A Ga atom (neighbours O at 1.83, 1.84, 1.87 and 1.90 Å; nearest metal Zn at 2.96 Å; 2.39 Å from the defect) at interstitial H (charge 0; as H on metal; nearest metals Zn at 1.8 Å, Zn at 1.8 Å, Ga at 2.4 Å, Ga at 2.7 Å and Zn at 3.0 Å) in a-In–Ga–Zn–O with cation ratio In:Ga:Zn = 1:3:6 was studied in HSE06 on r²SCAN geometries (remark: a learned potential made the glass; the structure isn't a minimum in HSE06; this form is never the stable one in HSE06), where its atomic s spin population ρ_s in the PAW sphere equals -0.002 electrons, its p component of the local spin magnetization in the PAW sphere equals -0.003 electrons and its spin-up minus spin-down d occupation in the atom's PAW sphere equals 0.000 electrons. An O atom (neighbours Ga at 1.83 Å (which has 4 O), Ga at 1.87 Å (3 O), In at 2.19 Å (5 O); 3.03 Å from the defect) at an O vacancy (charge +1; the missing O was bonded to 1 In, 1 Ga and 1 Zn; nearest metals Ga at 1.9 Å, In at 2.1 Å, Zn at 2.2 Å, Ga at 3.6 Å and Ga at 3.7 Å) in amorphous InGaZnO4 (cooled at 3 K/ps) was studied in LAK on r²SCAN geometries (remark: a learned potential made the glass; this form is never the stable one in HSE06), where its atomic s spin population ρ_s in the PAW sphere equals 0.006 electrons and its p component of the local spin magnetization in the PAW sphere equals 0.052 electrons. Within r²SCAN, a Ga atom (neighbours O at 1.82, 1.82 and 1.86 Å; nearest metal Zn at 2.93 Å; 1.79 Å from the defect) at an O vacancy (charge +1; the missing O was bonded to 1 In and 2 Ga; nearest metals Ga at 1.8 Å, Ga at 1.9 Å, In at 2.7 Å, Zn at 3.4 Å and In at 3.5 Å) in a-In–Ga–Zn–O with cation ratio In:Ga:Zn = 1:3:2 (remark: a learned potential made the glass; this form is never the stable one in HSE06) is found to have an atomic s spin population ρ_s in the PAW sphere of 0.043 electrons, a p component of the local spin magnetization in the PAW sphere of 0.069 electrons and a spin-up minus spin-down d occupation in the atom's PAW sphere of 0.013 electrons. An O atom (neighbours In at 2.07 Å (which has 3 O), In at 2.16 Å (6 O), In at 2.28 Å (6 O), In at 2.36 Å (6 O); 3.08 Å from the defect) at an O vacancy (charge +1; the missing O was bonded to 3 In; nearest metals In at 1.8 Å, In at 2.0 Å, In at 2.2 Å, In at 3.6 Å and In at 3.6 Å) in a-In-Zn-O (cation ratio In:Zn = 5:1) was studied in HSE06 on r²SCAN geometries (remark: a learned potential made the glass; this form is never the stable one in HSE06), where its atomic s spin population ρ_s in the PAW sphere equals 0.004 electrons and its p component of the local spin magnetization in the PAW sphere equals 0.062 electrons. A Ga atom (neighbours O at 1.82, 1.83, 1.86 and 1.88 Å; H at 2.19 Å; nearest metal Ga at 3.01 Å; 2.19 Å from the defect) at interstitial H (charge 0; as H on metal; nearest metals Zn at 1.9 Å, Ga at 1.9 Å, Ga at 2.2 Å, Ga at 2.9 Å and Zn at 2.9 Å) in a-Ga-Zn-O (cation ratio Ga:Zn = 5:1) was studied in r²SCAN (remark: a learned potential made the glass; this form is never the stable one in HSE06), where its atomic s spin population ρ_s in the PAW sphere equals -0.003 electrons, its p component of the local spin magnetization in the PAW sphere equals -0.006 electrons and its spin-up minus spin-down d occupation in the atom's PAW sphere equals 0.000 electrons. An In atom (neighbours O at 2.09, 2.09, 2.10, 2.19 and 2.51 Å; nearest metal Zn at 3.16 Å; 4.92 Å from the defect) at an O vacancy (charge +1; the missing O was bonded to 2 In and 2 Zn; nearest metals In at 2.0 Å, Zn at 2.1 Å, In at 2.5 Å, Zn at 2.6 Å and Zn at 3.4 Å) in a-In-Zn-O (cation ratio In:Zn = 1:5) was studied in LAK on r²SCAN geometries (remark: a learned potential made the glass; it may ionize in a larger cell; this form is never the stable one in HSE06), where its atomic s spin population ρ_s in the PAW sphere equals 0.003 electrons, its p component of the local spin magnetization in the PAW sphere equals 0.001 electrons and its spin-up minus spin-down d occupation in the atom's PAW sphere equals 0.000 electrons. An O atom (neighbours Ga at 1.88 Å (which has 3 O), Zn at 2.03 Å (4 O), Zn at 2.04 Å (4 O), Zn at 2.10 Å (4 O); 3.47 Å from the defect) at an O vacancy holding one H (charge 0; as H on metal; the missing O was bonded to 1 Ga and 3 Zn; nearest metals Ga at 1.7 Å, Zn at 2.0 Å, Zn at 2.0 Å, Zn at 2.2 Å and Zn at 3.1 Å) in a-Ga-Zn-O (cation ratio Ga:Zn = 1:5) was studied in HSE06 on r²SCAN geometries (remark: a learned potential made the glass; this form is never the stable one in HSE06), where its atomic s spin population ρ_s in the PAW sphere equals 0.006 electrons and its p component of the local spin magnetization in the PAW sphere equals 0.058 electrons. Within LAK on r²SCAN geometries, an O atom (neighbours Ga at 1.85 Å (which has 3 O), Zn at 2.00 Å (4 O), In at 2.26 Å (6 O); 2.75 Å from the defect) at an O vacancy (charge +1; the missing O was bonded to 1 In, 1 Ga and 2 Zn; nearest metals Ga at 1.7 Å, Zn at 2.2 Å, In at 2.4 Å, Zn at 2.9 Å and Ga at 3.2 Å) in a-In–Ga–Zn–O with cation ratio In:Ga:Zn = 1:1:2 (remark: a learned potential made the glass; this form is never the stable one in HSE06) is found to have an atomic s spin population ρ_s in the PAW sphere of 0.005 electrons and a p component of the local spin magnetization in the PAW sphere of 0.061 electrons. An O atom (neighbours Ga at 1.80 Å (which has 3 O), Zn at 1.97 Å (4 O), In at 2.05 Å (5 O); 2.92 Å from the defect) at an O vacancy (charge +1; the missing O was bonded to 1 In, 1 Ga and 2 Zn; nearest metals Ga at 1.7 Å, Zn at 2.1 Å, Zn at 2.2 Å, In at 2.4 Å and Zn at 3.5 Å) in amorphous In-Ga-Zn oxide (In:Ga:Zn = 4:2:3) was studied in HSE06 on r²SCAN geometries (remark: a learned potential made the glass; this form is never the stable one in HSE06), where its atomic s spin population ρ_s in the PAW sphere equals 0.005 electrons and its p component of the local spin magnetization in the PAW sphere equals 0.045 electrons. Within r²SCAN, an In atom (neighbours O at 2.08, 2.09, 2.13, 2.27 and 2.33 Å; nearest metal Zn at 2.93 Å; 2.43 Å from the defect) at an O vacancy (charge +1; the missing O was bonded to 3 In and 1 Ga; nearest metals Ga at 1.8 Å, In at 2.4 Å, In at 2.4 Å, In at 2.5 Å and Ga at 3.6 Å) in a-In–Ga–Zn–O with cation ratio In:Ga:Zn = 2:1:2 (remark: a learned potential made the glass; this form is never the stable one in HSE06) is found to have an atomic s spin population ρ_s in the PAW sphere of 0.001 electrons, a p component of the local spin magnetization in the PAW sphere of 0.002 electrons and a spin-up minus spin-down d occupation in the atom's PAW sphere of 0.003 electrons. Within LAK on r²SCAN geometries, an O atom (neighbours Ga at 1.87 Å (which has 5 O), Ga at 1.92 Å (5 O), Zn at 1.93 Å (3 O); 1.81 Å from the defect) at an O vacancy holding one H (charge 0; as H on metal; the missing O was bonded to 2 Ga and 1 Zn; nearest metals Ga at 1.9 Å, Ga at 2.0 Å, Zn at 2.1 Å, Ga at 2.6 Å and Zn at 3.1 Å) in amorphous Ga-Zn oxide (Ga:Zn = 2:1) (remark: a learned potential made the glass; this form is never the stable one in HSE06) is found to have an atomic s spin population ρ_s in the PAW sphere of 0.009 electrons and a p component of the local spin magnetization in the PAW sphere of 0.088 electrons. Within HSE06 on r²SCAN geometries, an In atom (neighbours O at 2.05, 2.14, 2.19 and 2.30 Å; nearest metal Zn at 3.01 Å; 2.12 Å from the defect) with the most spin in its sphere at an O vacancy (charge +1; the missing O was bonded to 4 In; nearest metals In at 2.1 Å, In at 2.2 Å, In at 2.5 Å, In at 2.6 Å and In at 3.6 Å) in a-In–Ga–Zn–O with cation ratio In:Ga:Zn = 3:1:1 (remark: a learned potential made the glass; the structure isn't a minimum in HSE06; this form is never the stable one in HSE06) is found to have an atomic s spin population ρ_s in the PAW sphere of 0.079 electrons, a p component of the local spin magnetization in the PAW sphere of 0.066 electrons and a spin-up minus spin-down d occupation in the atom's PAW sphere of 0.011 electrons.